Simulation summary

## SiOCH, modeled as methylated amorphous SiO2 with 2.8 Si-CH3 and 1.4 OH per nm², RuO4 adsorbed on a full inhibitor layer of butyltrihydroxysilane (bound by Si(nBu)(OH)3 → SiC4H11O3* + H*; 2.8 per nm²), 1.45 nm² cell
transition-state theory on r²SCAN+rVV10 results
remark: not checked against measurements; one patch of a glass that a learned potential made; the slab may have a lower form; with estimated vibrations
Arrhenius activation energy of molecular desorption at 250 °C: 0.41 eV
log10(A_des / s⁻¹) for molecular desorption at 250 °C: 15.4
lg(k_des/s⁻¹), molecular desorption, T = 150 °C: 10.5
lg(k_des/s⁻¹), molecular desorption, T = 250 °C: 11.5
lg(k_des/s⁻¹), molecular desorption, T = 350 °C: 12.1